Simulation summary

Task: estimate the r2SCAN on r2SCAN+rVV10 geometries result for a C atom (in C9H15Pt; bonded to 3 H and Pt; 5.7 Å above the adsorbate-free surface's top heavy atom) of the adsorbed product of the step Pt(MeCp)Me3 → C9H15Pt* + H* (Pt(MeCp)Me3 dissociates at a C-H bond of the ring's methyl) on clean Pt(111) surface (adsorption density 0.94 nm⁻²) (remark: the program warned about the relaxation's electronic state; the product may have lower forms).
Answer: Bader charge of C (ground state) -0.12 e

Task: estimate the r2SCAN on r2SCAN+rVV10 geometries result for a C atom (bonded to O and Ni, and to Ni of the surface; one of 2 alike) of intact adsorbed Ni(CO)4 on bare (010) surface of NiSi (space group Pnma, b < a and b < c) (adsorption density 0.89 nm⁻²) (remark: the thin slab distorts; the surface is metastable, as it has a lower form; partly dissociated, with a bond stretched by over 18%; at best metastable, as a reacted form is lower).
Answer: Bader charge of C (ground state) 0.85 e, Bader charge of C (with the core hole, counting its charge) 0.18 e and adsorbate's gain of Bader electrons with the core hole (which overstates the charge transfer) 1.05

Q: What does r2SCAN meta-GGA give for an extra C atom in amorphous W64B20N16 (in one cell, at the most stable site, with nearby atoms B 1.63, W 2.22, W 2.23, W 2.28, W 2.32, W 2.33, W 2.33 Å away) (remark: a most stable site has a host atom moved to another place, and a lower one may have been missed; a learned potential made the glass)?
A: The Bader charge of C is -1.73 e, the rough partial volume of C is 1.5 Å³ and the largest displacement of a host atom (one of B) is 4.28 Å.

Task: estimate the r2SCAN on r2SCAN+rVV10 geometries result for a C atom (in C6H15O6Si; bonded to 3 H and C; one of 3 alike) of the adsorbed product of the step O-Si(OEt)3* + O3 → O-Si(OEt)2(OCHMe-OOOH)* (earlier: Si(OEt)4 binds at O-H and loses OEt as EtOH) on α-cristobalite SiO2(101) with 4.9 single silanols per nm² (coverage 0.61 per nm²) (remark: the product may have lower forms).
Answer: Bader charge of C (ground state) 0.05 e, Bader charge of C (with the core hole, counting its charge) -1.11 e, adsorbate's gain of Bader electrons with the core hole (which overstates the charge transfer) 0.05 and range of the initial-state C 1s shifts over the like atoms (highest less lowest) 0.26 eV

Q: What does r2SCAN on r2SCAN+rVV10 geometries give for a C atom (in a molecule with no bond to the surface; bonded to 3 H and C; one of 3 alike) of intact adsorbed (2,4-dimethylpentadienyl)(ethylcyclopentadienyl)ruthenium on a-Al2O3 functionalized with OH at 7.2 groups/nm² (adsorption density 0.90 nm⁻²) (remark: one small patch, and a learned potential made the glass; the surface is metastable, as it has a lower form)?
A: The Bader charge of C (ground state) is -0.01 e, the Bader charge of C (with the core hole, counting its charge) is -1.10 e, the adsorbate's gain of Bader electrons with the core hole (which overstates the charge transfer) is 0.06 and the range of the initial-state C 1s shifts over the like atoms (highest less lowest) is 0.37 eV.

Task: estimate the r2SCAN meta-GGA result for a vanadium dopant on a Si site next to interstitial H in 4H-carborundum (space group P63mc, #186) (4H phase, q = +2, Si lattice site with 4 Si–C distances of 1.88–1.89 Å).
Answer: Bader charge of C (mean over 3 atoms 2.0 Å from the defect's centre) -2.27 e, Bader charge of C (one atom 2.1 Å from the defect's centre) -1.95 e, Bader charge of C (one atom 3.0 Å from the defect's centre) -2.51 e, Bader charge of Si (mean over 3 atoms 3.1 Å from the defect's centre) 2.75 e, Bader charge of Si (mean over 3 atoms 3.2 Å from the defect's centre) 2.69 e and Bader charge of C (mean over 3 atoms 3.6 Å from the defect's centre) -2.72 e

Q: What does r2SCAN on r2SCAN+rVV10 geometries give for a C atom (bonded to H and 2 C, and to 2 Ta of the surface; C-C 1.45 to 1.50 Å, C-surface Ta 2.35 to 2.42 Å) of intact adsorbed pyridine on clean Ta(110) surface (adsorption density 0.81 nm⁻²)?
A: The Bader charge of C (ground state) is -0.40 e, the Bader charge of C (with the core hole, counting its charge) is -1.28 e and the adsorbate's gain of Bader electrons with the core hole (which overstates the charge transfer) is 0.78.

Task: estimate the r2SCAN on r2SCAN+rVV10 geometries result for a C atom (bonded to 3 H and Si; C-Si 1.88 Å) of intact adsorbed SiMe2(NMe2)2 on bare (010) β-Ga2O3 (adsorption density 0.73 nm⁻²) (remark: the surface is metastable, as it has a lower form; at best metastable, as a reacted form is lower).
Answer: Bader charge of C (ground state) -0.73 e, Bader charge of C (with the core hole, counting its charge) -1.40 e and adsorbate's gain of Bader electrons with the core hole (which overstates the charge transfer) 0.15

Q: What does r2SCAN on r2SCAN+rVV10 geometries give for a C atom (bonded to 2 H, and to O and Hf of the surface) of intact adsorbed CH2 on (-111)-oriented monoclinic HfO2 after surface hydroxylation (2.3 × 10¹⁴ terminal and 2.3 × 10¹⁴ bridging OH groups/cm²) (adsorption density 0.76 nm⁻²) (remark: at best metastable, as a reacted form is lower; a bond of the surface opens)?
A: The Bader charge of C (ground state) is -0.02 e, the Bader charge of C (with the core hole, counting its charge) is -0.68 e and the adsorbate's gain of Bader electrons with the core hole (which overstates the charge transfer) is 0.76.

Task: estimate the r2SCAN on r2SCAN+rVV10 geometries result for a C atom (in a molecule with no bond to the surface; bonded to 2 H and 2 C) of intact adsorbed (2,4-dimethylpentadienyl)(ethylcyclopentadienyl)ruthenium on (0001) face of beta-Si3N4 bearing 6.0 NH2 and 6.0 NH species per square nanometre (adsorption density 0.67 nm⁻²).
Answer: Bader charge of C (ground state) 0.09 e, Bader charge of C (with the core hole, counting its charge) -1.07 e and adsorbate's gain of Bader electrons with the core hole (which overstates the charge transfer) 0.05

Task: estimate the r2SCAN on r2SCAN+rVV10 geometries result for a C atom (in C12H29N3Ta; bonded to 3 H and C; one of 7 alike) of the adsorbed product of the step O-H* + Ta(NtBu)(NEt2)3 → O-Ta(NtBu)(NEt2)2* + HNEt2 on hydroxylated hexagonal La2O3(0001), with 10.0 OH per nm² (coverage 0.83 per nm²) (remark: one of several forms of this termination; the surface is metastable, as it has a lower form; the product may have lower forms).
Answer: Bader charge of C (ground state) -0.03 e and range of the initial-state C 1s shifts over the like atoms (highest less lowest) 0.61 eV

Q: What does r2SCAN on r2SCAN+rVV10 geometries give for a C atom (bonded to 3 F and C) of intact adsorbed CF3COOH on clean monoclinic ZrO2(-111) surface (adsorption density 0.75 nm⁻²) (remark: at best metastable, as a reacted form is lower; a bond of the surface opens)?
A: The Bader charge of C (ground state) is 1.89 e, the Bader charge of C (with the core hole, counting its charge) is 0.94 e and the adsorbate's gain of Bader electrons with the core hole (which overstates the charge transfer) is 0.23.